DFT results

Crystal & Symmetry & Case & Method & Remark & Result \\
\hline
NbRuAl & Cmcm & on the lattice of ZrRuAl & DFT (r2SCAN) & - & electronic density of states near the Fermi level (within about 0.2 eV) 0.528 states/eV per atom; ħω_p (directional average) 3.984 eV; mean ρ$_{0}$ × λ over crystal directions 15.00 10⁻¹⁶ Ω m² \\
VZr2 & P6/mmm & - & SOGGA & - & electronic density of states near the Fermi level (within about 0.2 eV) 0.879 states/eV per atom; ⟨v$_{F}$⟩ 3.285 10⁵ m/s; spin polarization near the Fermi level 23.66 %; Voigt–Reuss–Hill shear modulus 43.93 GPa; VRH Young's modulus 116.5 GPa; second-order elastic constant C$_{11}$ 197.0 GPa \\
TiTaGe$_{2}$ & Pmmm & - & SG4 & - & electronic density of states near the Fermi level (within about 0.2 eV) 0.547 states/eV per atom; ⟨v$_{F}$⟩ 5.075 10⁵ m/s \\
MnNi2Zn4 & R-3m & - & GAM & - & electronic density of states near the Fermi level (within about 0.2 eV) 0.460 states/eV per atom; spin polarization near the Fermi level -22.23 %; largest local spin magnetic moment μ$_{spin}$ 3.925 Bohr magnetons \\
Ti$_{2}$SiGe & Pm & - & hybrid DFT (HSE06) & - & electronic density of states near the Fermi level (within about 0.4 eV) 0.328 states/eV per atom; largest normal-mode wavenumber at the simulation cell's Brillouin-zone center 421.7 cm⁻¹ \\
Li$_{2}$HgSiSe$_{4}$ & I$\bar{4}$2m & - & rev-vdW-DF2 & - & m$_{e}$* 0.16 m₀ \\
BaSrHf3Se8 & Cm & - & r2SCAN+D3(BJ) & doubtful & reciprocal of the direction-averaged inverse hole effective mass 0.792 m₀ \\
Ti$_{2}$Pt$_{2}$GeSn & R3m & - & rev-vdW-DF2 & - & reciprocal of the direction-averaged inverse hole effective mass 0.744 m₀ \\
Sr$_{2}$GaSi & Amm2 & - & hybrid DFT (HSE06) & - & computed band gap 0.0 eV \\
Sr2AlNbO6 & Fm-3m & +3% uniaxial strain along [111] & r2SCAN+D3(BJ)+SOC & - & E$_{strained}$ − E$_{unstrained}$ 9.995 meV atom⁻¹; uniaxial stress (tension positive) 9.032 GPa \\
Mg$_{3}$PBrI$_{2}$ & Pm & - & hybrid DFT (HSE06) & - & computed lowest direct band-gap energy E$_{dir}$ 3.081 eV \\
IrSbTe & Pmn2$_{1}$ & - & DFT (r2SCAN) & - & mean atomic volume 23 Å³/atom \\